compound  space group  system  measured  functional  remark  result
InAlSb2  #160  +2.25% shear strain between [1-100] and [0001]  -  PET-OMat-S (machine-learned potential)  without LO-TO splitting  highest zone-center phonon frequency 295 cm⁻¹
CaH4ZnO4  -  2D sheet, -0.5% biaxial strain in its plane  -  rev-vdW-DF2  -  electron affinity 0.99 eV
Ga8As7P  #156  -1.6% biaxial strain in the (0001) plane  -  GGA-PBEsol  without LO-TO splitting  highest zone-center phonon frequency 365 cm⁻¹
CdHgCl2Br2  P21/m  +0.8% uniaxial strain along [010]  -  PBE+D3(BJ)  -  energy relative to the unstrained cell 0.102 meV/atom; uniaxial stress, positive in tension 0.196 GPa
CuAu-ordered InGaP2  #115  -  InGaP2 (phase not stated): band gap = 1.8 eV  GGA-PBEsol  -  computed band gap 0.89 eV
ZrSi4C5  #82  -  -  GFN1-xTB (tight binding)  -  elastic constant C33 262.1 GPa; elastic constant C44 104.8 GPa; Poisson's ratio (Hill average) 0.311; longitudinal speed of sound in a polycrystal 8.967 km/s; transverse speed of sound in a polycrystal 4.692 km/s; elastic Debye temperature 680.9 K
InS  #186  -  -  LDA  -  hole mass (harmonic mean over directions) 0.191 m_e
Pt2AlO4  #227  -  -  r²SCAN  -  volume 11.5 Å³ per atom
CoCu  #187  -  -  GGA-PBEsol  -  volume 10.9 Å³ per atom
MgZnO2  #156  +1.2% biaxial strain in the (0001) plane  -  GGA-PBE  -  energy relative to the unstrained cell 2.028 meV/atom; mean in-plane stress, positive in tension 2.280 GPa
B20 CoGe  #198  -  -  GGA-PBEsol  -  volume 11.9 Å³ per atom
HfSeTe  -  2D sheet, +1.5% biaxial strain in its plane  -  HSE06  -  electron affinity 4.58 eV